According to r2SCAN-L, BaSr (I41/amd) has an electronic DOS in a window of about ±0.2 eV centered on the Fermi energy of 1.194 states/eV per atom.
According to r2SCAN+D3(BJ), a neutral Mg vacancy in MgCd3STe3 (R3m) (32-atom cell, from the pure elements) (remark: doubtful) has an E_form of 3.91 eV.
At the PET-OMat-S (machine-learned potential) level, ordered CuAlSeTe₀.₅S₀.₅ (P1) shows an isotropic aggregate V_S of 2.445 km s⁻¹ and a Debye temperature from elastic wave velocities of 288.1 K.
At the r2SCAN-L level, a neutral Hf vacancy (VHf) (site 7 of 7) in C6 Hf7 N2 Ta1 (Cm) (48-atom cell, from the pure elements) (remark: doubtful: it includes the strain energy of another functional's geometry) shows an E_form of 6.70 eV.
According to PBEsol+DMFT, a Cr substitutional on Fe (CrFe) (site 4 of 4) in Co2 Fe9 Mn1 (P4/mmm) (1 in 18) has a maximum long-time d-shell magnetic moment in the paramagnetic phase of 1.908 μ_B and a largest instantaneous d-shell magnetic moment of 2.602 μ_B.
At the DFT-PBEsol level, the (001) surface of RbNaCdO2 (C2/c) (7.2 Å film) shows an electron affinity χ of 2.36 eV.
According to DFT-PBEsol, Bi1 Lu1 O4 (C2/c) has a lowest zone-center optical phonon frequency (negative if imaginary) of 85.69 cm-1.
At the PET-OMAD-S (machine-learned potential) level, a (100)-oriented surface of Ga2 Mg1 Y2 (P4/mbm) (7.3 Å film) shows a γ_surf of 1.26 J/m^2.
According to rVV10, a sheet of NbSe5 (Cmcm) (1 layer) has a theoretical bandgap energy of 0.00 eV.
According to DFT-PBEsol, Ga1 Mg1 Nb1 Os1 (F-43m) has an elastic modulus C44 of 115.2 GPa, a ν_VRH of 0.342, an aggregate compressional wave velocity V_P of 5.111 km s⁻¹, an isotropic aggregate V_S of 2.507 km s⁻¹ and a Debye temperature from elastic wave velocities of 338.2 K.
At the DFT-r2SCAN level, a (100)-oriented surface of Mo1 V10 (C2/m) (5.3 Å film) shows an electronic DOS in a window of about ±0.2 eV centered on the Fermi energy of 1.361 states/eV per atom.
According to DFT-r2SCAN, a (100) film of LaSnO (about 10 Å thick (on the ordered crystal's own axes), with Gd for the outermost La) (remark: doubtful) has an electronic DOS in a window of about ±0.2 eV centered on the Fermi energy of 0.211 states/eV per atom.
According to DFT-PBEsol, C2 Mo1 Nb1 (P-62m) has a ΔE_f of -0.21 eV atom⁻¹.
At the r2SCAN+D3(BJ)-ATM level, ordered Ga₁.₅Al₁.₅N₂P (P3m1) shows an electronic DOS in a window of about ±0.4 eV centered on the Fermi energy of 0.041 states/eV per atom.
At the DFT-HSE06 level, a neutral Se vacancy (VSe) (site 1 of 2) in Ge1 P2 Se3 Y6 (P-1) (36-atom cell) shows an electronic DOS in a window of about ±0.4 eV centered on the Fermi energy of 0.265 states/eV per atom.
At the PET-OMat-S (machine-learned potential) level, an In substitutional on Al (InAl) (site 1 of 3) in Al3 Au1 Ni4 (P4/mmm) (1 in 12) shows a substitutional energy of 1.77 eV.